Calculated properties

LaFeAl4 (Pmma), Zn substituting for Al (next to 6 Al, 2 Fe and 4 La), 1 in 16 / r²SCAN+SOC / N(E) within ~0.4 eV of EF 0.601 states/eV per atom